Crystal & Space group & Theory & Result \\
\hline
rhombohedral Nb₂O₃ & R3̄, No. 148 & r2SCAN shifted to the HSE06 gap & ordinary refractive index at 589 nm 3.24; refractive index for 589 nm light polarised parallel to the c-axis 3.21 \\
SrBi2HfO6 & R3 & r2SCAN shifted to the HSE06 gap & ordinary refractive index at 589 nm 2.31; refractive index for 589 nm light polarised parallel to the c-axis 2.25 \\
monoclinic Tl₂Cr₂GeS₆ & C2/m, No. 12 & r2SCAN shifted to the HSE06 gap & principal refractive index at 589 nm (axis inclined 24° to c) 3.57; refractive index at 589 nm in a direction 38° from the b axis 3.65; refractive index at 589 nm for light polarized at 33° to a 3.72 \\
AgCrSe2 & R3m & r2SCAN shifted to the HSE06 gap & ordinary refractive index at 589 nm 3.91; refractive index for 589 nm light polarised parallel to the c-axis 3.72 \\
orthorhombic KHC₄O₄F₂ & Pbcm, No. 57 & r2SCAN+rVV10 shifted to the HSE06 gap & refractive index along the a axis at 589 nm 1.56; n_b(589 nm) 1.51; refractive index for 589 nm light polarised parallel to the c-axis 1.94 \\
triclinic K₂Ni₂HfSe₄ & P1̄, No. 2 & r2SCAN shifted to the HSE06 gap & refractive index at 589 nm for light polarized at 25° to a 2.42; principal refractive index at 589 nm (axis inclined 25° to c) 2.61; refractive index at 589 nm in a direction 37° from the b axis 3.96 \\
orthorhombic Y₃BS₆ & Cmc2₁, No. 36 & r2SCAN shifted to the HSE06 gap & refractive index along the a axis at 589 nm 2.58; n_b(589 nm) 2.51; refractive index for 589 nm light polarised parallel to the c-axis 2.58 \\
tetragonal TlHF₂ & I4/mcm, No. 140 & r2SCAN shifted to the HSE06 gap & ordinary refractive index at 589 nm 1.78; refractive index for 589 nm light polarised parallel to the c-axis 1.82 \\